Calculated properties

Crystal	Case	Method	Remark	Bader charge of Cu (ground state) [e]	Bader charge of Cu (with the core hole, counting its charge) [e]
pristine Cu(111)	surface Cu atom (bonded to 9 Cu, and to 2 Ge of the adsorbate; 0.2 Å above the adsorbate-free surface's top heavy atom) beside intact adsorbed Ge2H6, at a coverage of 1.14/nm²	r²SCAN on r²SCAN+rVV10 geometries	partly dissociated, with a bond stretched by over 18%; at best metastable, as a reacted form is lower	-0.04	0.49